When chalcopyrite cadmium silicon arsenide is calculated with HSE06 with spin-orbit coupling where it matters, at 300 K, the n-type DOS effective mass m$_{d}$* at the HSE06 level is 0.09 m_0.

We ran r²SCAN on monoclinic LaCu$_{2}$O$_{4}$ (C2/m) and found that its net magnetization is 0.00 μB/atom.

We ran r²SCAN on orthorhombic Rb$_{2}$SiO$_{3}$ (rubidium metasilicate) (Cmcm) and found that its net magnetization is 0.00 μB/atom.

When rhombohedral ScTi$_{6}$C$_{3}$ (R$\bar{3}$m) is calculated with r²SCAN, the formation energy per atom is -0.65 eV atom⁻¹.

When orthorhombic LiIn$_{2}$Al$_{3}$S$_{8}$ (Imm2) is calculated with r2SCAN+rVV10, the shear modulus is 33 GPa and the Young's modulus (Y) is 86 GPa.

When orthorhombic MgZn$_{2}$O$_{3}$ (Cmc2$_{1}$) is calculated with r²SCAN, the shear modulus is 45 GPa and the Young's modulus (Y) is 121 GPa.

We ran isotropic Eliashberg theory in r2SCAN on fluorite-type PtGa2 (Fm-3m) and found that its isotropic Eliashberg T$_{c}$ is 2.2 K. Experiment gives PtGa2 (Fm-3m) a superconducting temperature of 1.8 K (CaF2 type).

When an orthorhombic Ag$_{2}$InAlTe$_{4}$(110) slab (Pmn2$_{1}$) is calculated with r²SCAN, the γ$_{surf}$ is 0.24 J m⁻².